{"formula": "AlGa3Sb2Bi2", "sg": "Fmm2, orthorhombic", "xc": "PBEsol", "B0 [GPa]": 47}
{"formula": "TlLaTe2", "sg": "R3m", "xc": "PBEsol", "B0 [GPa]": 32}